First-principles data

IrNi3 (space group P4/mmm)
functional: r2SCAN
atomic volume: 11.7 A^3/atom